Computed values

r2SCAN+rVV10 run on triclinic ordered GeSe₀.₇₅S₀.₂₅ (P-1), H incorporated on the Se sublattice, alloy with ordered site occupancy, 2i crystallographic site with 3 adjacent germanium atoms, 2.57 Å away on average finished: distance between H and its nearest neighbor Ge in the +1 charge state = 1.81 Å, off-centre displacement of the H atom at charge +1 = 0.94 Å, distance between H and its nearest neighbor Ge in the -1 charge state = 1.61 Å, off-centre displacement of the H atom at charge -1 = 1.35 Å